Calculated properties

formula; space group; case; method; remark; result; experimental value
NbMoN2; P-3m1; (11-20) in-plane biaxial strain of +3%; LDA; -; average DOS within approximately ±0.2 eV of the Fermi level 0.426 states/eV per atom; -
MnFeNi; I4mm; +1.5% biaxial strain in the (001) plane; PBEsol; -; strain component in the direction normal to (001) -3.824 %; -
BaHgF4; R-3m; -; PBE; -; calculated electronic band gap 2.16 eV; -
fluorite-type CoSi2; Fm-3m; shear strain of +3% between the [001] and [110] directions; LDA; -; lowest optical-branch frequency at the BZ center (negative for an imaginary mode) 334.8 1/cm; -
calcite CaCO3; -; -; LDA; doubtful: it includes the strain energy of another functional's geometry; E_form -2.51 eV atom⁻¹; formation enthalpy = -1206.9 kJ/mol (calcite)
CrMoN2; Pmm2; -1.5% biaxial strain parallel to (001), zero out-of-plane strain; PBEsol; -; "nearest-neighbor distance averaged over all atoms 2.052 Å; minimum first-shell distance around N 2.035 Å; first-shell N bond distance (max.) 2.102 Å"; -
alpha-quartz SiO2; P3_221; -; MACE-MPA-0 (machine-learned potential); -; structural energy difference relative to the I4/mmm form -0.31 meV per atom; -
NbW; Cmmm; -; PET-OMat-S (machine-learned potential); -; lowest optical-branch frequency at the BZ center (negative for an imaginary mode) 152.5 1/cm; -
hexagonal CdTe; -; -; r2SCAN; -; electron effective mass m* 0.09 mₑ; CdTe (F-43m): electron mass = 0.095 m_e
RbAgAu6S4; Cm; uniaxial strain ε = -1% along [010]; PBE; doubtful; electron effective mass m* 1.20 mₑ; -
CuPt-ordered GaAs0.5Sb0.5; -; -; LDA; without LO-TO splitting; highest Γ-point phonon frequency 258 1/cm; -
Fe3CoNi2; C2/m; +3% biaxial strain in the (001) plane; SevenNet-0 (machine-learned potential); -; mean atomic volume 11.6 Å^3/atom; -